Computed values

oxygen vacancy near the a-Al2O3/a-SiO2 interface, distance from interface 1 into the amorphous Al2O3: 2.1 Å / DFT (r2SCAN) (remark: one site in one model; shallow levels aren't counted; a lower structure may be missing) / thermodynamically stable charge state with E_F at the valence band maximum of amorphous Al2O3 2 e / thermodynamically stable charge state for E_F at the a-Al2O3 CBM 0.00 e